PBEsol+D3(BJ) predicts that Au3CuAg2 in C2/m, No. 12 (+1.5% [010] uniaxial strain) has a near-Fermi-level density of states (DOS, window half-width ≈ 0.2 eV) of 0.274 states/eV per atom.
r2SCAN+D3(BJ) gives NbS2 in C2/m, No. 12 an average volume per atom of 19 Å3/atom.
DFT-PBEsol gives LiAgSe in Cmme (remark: without LO-TO splitting) an ω_max(Γ) of 364 1/cm.
DFT-PBEsol predicts that Zn3STe2 in P3m1, No. 156 has an average volume per atom of 25 Å3/atom.
PET-OMAD-S (machine-learned potential) predicts that K2NiCl4 in P4/mmm, No. 123 has a lowest Γ-point phonon frequency excluding acoustic modes (imaginary reported as negative) of 72.68 1/cm.
DFT (LDA) predicts that WSi in P4/nmm (+2% uniaxial strain along [100]) (remark: without LO-TO splitting) has an ω_max(Γ) of 386 1/cm.
WC predicts that wurtzite InSb in P6_3mc, No. 186 ((0001)-plane biaxial strain: -1.5%) has a computed band gap E_g of 0.0 eV. Experiment gives unstrained InSb (sphalerite, F-43m) a band gap of 0.18 eV (at Γ).
r2SCAN+rVV10 gives CaPb4S5 in Immm, No. 71 a hole eff. mass (directional harmonic avg.) of 0.222 m_0.
HISS predicts that MgLaLuSiO6 in R3, No. 146 has a computed band gap E_g of 7.7 eV.
DFT-PBEsol predicts that ordered GaP0.8Sb0.2 in R3m, No. 160 (keeping the In5P4Sb lattice) has a computed band gap E_g of 0.0 eV.
GFN1-xTB (tight binding) predicts that Pb3CdSe3Te in R3m has an elastic stiffness coefficient c44 of 34.08 GPa, a Poisson's ratio (Hill) of 0.349, an aggregate compressional wave velocity V_P of 3.524 km s⁻¹, a speed of sound (shear waves, polycrystal) of 1.699 km s⁻¹ and a θ_D from the mean sound velocity of 190.3 K.
DFT-PBEsol gives MgAl2Si2 in P-3m1 a near-Fermi-level density of states (DOS, window half-width ≈ 0.2 eV) of 0.190 states/eV per atom.